Computed values

[DFT (LDA)] rhombohedral SnSiGe2(11-20) surface in #160, 8.4 Å film, hydrogen-capped: calculated minimum direct band gap = 1.075 eV
[WC] monoclinic GeSiO4 in #7: calculated minimum direct band gap = 4.106 eV
[HSE06@PBE] orthorhombic SnZrS4(110) surface in #74, 10.2 Å film: calculated minimum direct band gap = 2.047 eV
[r2SCAN+rVV10] rhombohedral ScGeSbTe4 in #160: calculated minimum direct band gap = 0.362 eV
[B3LYP] rhombohedral aluminum carbide in #166: calculated minimum direct band gap = 3.603 eV
[BLYP] rhombohedral SnPb4S2Te3(11-20) surface in #166, 4.4 Å film: calculated minimum direct band gap = 1.355 eV
[DFT-PBE] hexagonal tin diselenide(10-11) surface in #180, 10.1 Å film (remark: doubtful: the cells may differ in a second way, such as a distortion that only some of them made, so their differences needn't come from the stated change): calculated minimum direct band gap = 0.584 eV [expt.: bulk SnSe2 (CdI2 type, P-3m1): smallest direct gap = 1.62 eV (single crystal, 300 K, forbidden direct transitions, optical absorption edge)]
[HSE06@PBE] HgZn3S4 in P3m1, (11-20) surface, 7.7 Å film: calculated minimum direct band gap = 2.918 eV
[r2SCAN+rVV10] trigonal In6P3SbAs2(10-10) surface in #157, 12.8 Å film: calculated minimum direct band gap = 1.186 eV
[DFT-HSE06] ScAlN2 in R-3m: calculated minimum direct band gap = 3.956 eV
[DFT-PBEsol] Al4C2Si, slab cut parallel to the (11-20) plane, about 7 Å thick (on the ordered crystal's own axes), with Ge for the outermost Si: calculated minimum direct band gap = 0.519 eV
[DFT (LDA)] beta-silicon nitride(0001) surface, 7.3 Å film: calculated minimum direct band gap = 1.859 eV [expt.: bulk Si3N4 (γ, spinel, Fd-3m): band gap = 5.05 eV (direct)]
[r2SCAN+D3(BJ)] BiSbTe3 in R3m, sheet, 2 layers: calculated minimum direct band gap = 0.619 eV
[DFT-PBEsol] Zn2AsI in P3m1, (11-20) surface, 6.2 Å film: calculated minimum direct band gap = 1.834 eV
[DFT-HSE06] rock salt sodium bromide(110) surface, 8.4 Å film: calculated minimum direct band gap = 4.878 eV [expt.: bulk NaBr (NaCl structure, Fm-3m): band gap = 7.5 eV (approximate value)]
[HSE06@PBE] trigonal CdMgSSe in #156: calculated minimum direct band gap = 2.611 eV